Simulation summary

Task: estimate the r²SCAN+rVV10 result for a shorted BaTiO₃ FeCAP (P4mm phase, (001) orientation) with SrO-terminated SrRuO₃(001) on both sides (17 cation planes thick, ending in TiO2, cubic perovskite SrRuO3 strained to fit the film, abrupt single-domain model, with Al in place of all the outermost cations at its top interface, polarized toward the top interface, reached by spontaneous reversal from the opposite polarity) (remark: not checked against measurements; sensitive to spin).
Answer: electric displacement field at the center of the film 34.8 μC/cm2

Task: estimate the r²SCAN+rVV10 result for a shorted capacitor of tetragonal (P4mm) BaTiO3 (001) between Pt(001) electrodes (17 cation planes thick, ending in TiO2, at -2% biaxial strain, fcc Pt strained to fit the film, abrupt single-domain model) (remark: not checked against measurements; sensitive to the k-mesh; carriers spilled into the film in r2SCAN+rVV10, so barriers and fields reflect a pinned band edge, not the interface).
Answer: electric displacement field at the center of the film 38.3 μC/cm2

Task: estimate the r²SCAN+rVV10 result for the TiN/AlN/TiN stack in short circuit ((0001)-oriented wurtzite film, Ti-terminated (111) electrodes) (16 cation planes thick, rock-salt TiN strained to fit the film, abrupt single-domain model) (remark: not checked against measurements; sensitive to spin).
Answer: electric displacement field at the center of the film 136.0 μC/cm2

Q: What does r²SCAN+rVV10 give for a tetragonal P4mm KNbO₃(001) ferroelectric capacitor with Al(001) electrodes under short-circuit boundary conditions (17 cation planes thick, ending in NbO2, fcc Al strained to fit the film, abrupt single-domain model) (remark: not checked against measurements; sensitive to the k-mesh; carriers spilled into the film in r2SCAN+rVV10, so barriers and fields reflect a pinned band edge, not the interface)?
A: The electric displacement field at the center of the film is 35.6 μC/cm2.

Q: What does r²SCAN+rVV10 give for a wurtzite ZnO(0001) film sandwiched between two Al(111) electrodes under short-circuit boundary conditions (8 cation planes thick, fcc Al strained to fit the film, single domain) (remark: not checked against measurements; an electrode reconstructed; an interface reacted; sensitive to the k-mesh; carriers spilled into the film in r2SCAN+rVV10, so barriers and fields reflect a pinned band edge, not the interface)?
A: The electric displacement field at the center of the film is 85.8 μC/cm2.

Q: What does r²SCAN+rVV10 give for a shorted KNbO₃ FeCAP (P4mm phase, (001) orientation) with SrO-terminated SrNbO₃(001) on both sides (17 cation planes thick, ending in NbO2, cubic perovskite SrNbO3 strained to fit the film, abrupt single-domain model) (remark: not checked against measurements; sensitive to the k-mesh; carriers spilled into the film in r2SCAN+rVV10, so barriers and fields reflect a pinned band edge, not the interface; rough, as the potential in the film isn't linear)?
A: The electric displacement field at the center of the film is 12.6 μC/cm2.

Task: estimate the r²SCAN+rVV10 result for a shorted capacitor of tetragonal (P4mm) PbTiO3 (001) between SrO-ended SrNbO3(001) electrodes (17 cation planes thick, ending in TiO2, cubic perovskite SrNbO3 strained to fit the film, abrupt single-domain model) (remark: not checked against measurements; sensitive to the k-mesh; carriers spilled into the film in r2SCAN+rVV10, so barriers and fields reflect a pinned band edge, not the interface).
Answer: electric displacement field at the center of the film 74.7 μC/cm2

Q: What does r²SCAN+rVV10 give for a shorted PbTiO₃ FeCAP (P4mm phase, (001) orientation) with SrO-terminated SrRuO₃(001) on both sides (17 cation planes thick, ending in TiO2, cubic perovskite SrRuO3 strained to fit the film, abrupt single-domain model, with Zr in place of all the outermost cations at its top interface, polarized toward the top interface) (remark: not checked against measurements; sensitive to spin; a band edge is near the Fermi level in r2SCAN+rVV10, so carriers may spill into the film)?
A: The electric displacement field at the center of the film is 60.4 μC/cm2.